compound & space group & case & theory & remark & result & lab value \\
\hline
Nb$_{5}$Zn & #189 & - & DFT (r2SCAN) & - & mean atomic volume 17.8 Å^3/atom & - \\
Mg$_{2}$SiO$_{4}$ & #36 & under 5 GPa & RS-DDH & - & theoretical band gap E$_{g}$ 8.52 eV & Mg2SiO4 (forsterite, Pnma) at ambient pressure: band gap = 8.8 eV (298 K, approximate value) \\
InGaSbAs & #26 & - & DFT (PBEsol) & without LO-TO splitting & ω$_{max}$(Γ) 226 1/cm & - \\
Zr2As2TeSe & Imm2 & - & DFT-LDA & - & mean atomic volume 20.7 Å^3/atom & - \\
AlTe & R3m & at 4 GPa & rev-vdW-DF2 & without LO-TO splitting & ω$_{max}$(Γ) 457 1/cm & - \\
Na$_{2}$LiInBr$_{2}$Cl$_{4}$ & #1 & +0.8% axial strain in the [100] direction & DFT-LDA & - & theoretical band gap E$_{g}$ 3.22 eV & - \\
Al$_{3}$Sc$_{2}$Au$_{2}$Zn & #115 & - & r2SCAN+SOC & - & near-Fermi-level density of states (DOS, window half-width ≈ 0.2 eV) 0.356 states/eV per atom & - \\
LaPtCu$_{2}$ & #160 & - & BLYP & - & mean atomic volume 21.0 Å^3/atom & - \\
cubic perovskite BaMoO$_{3}$ & #221 & under uniaxial strain of +1% in the [001] direction, other dimensions fixed & hybrid DFT (HSE06) & without LO-TO splitting & ω$_{max}$(Γ) 535 1/cm & - \\
CdHg$_{2}$Zn$_{2}$Se$_{5}$ & #119 & - & DFT-LDA & - & elastic modulus C$_{44}$ 27.47 GPa; VRH Poisson's ratio 0.356; speed of sound (longitudinal, polycrystalline) 3.600 km s⁻¹; speed of sound (shear waves, polycrystal) 1.703 km s⁻¹; Debye temperature from elastic constants 194.2 K & - \\
In$_{2}$NAs & #156 & (10$\bar{1}$0)-plane biaxial strain: +3% & DFT (PBEsol) & - & near-Fermi-level density of states (DOS, window half-width ≈ 0.2 eV) 0.209 states/eV per atom; directionally averaged bare plasma frequency 2.453 eV; mean ρ$_{0}$ × λ over crystal directions 40.39 10⁻¹⁶ Ω m²; ΔE vs. the undeformed cell 14.42 meV atom⁻¹; mean in-plane stress (negative in compression) 3.481 GPa & - \\
Au$_{3}$Ag & #65 & - & r2SCAN+D3(BJ)-ATM+SOC & - & theoretical band gap E$_{g}$ 0.00 eV & - \\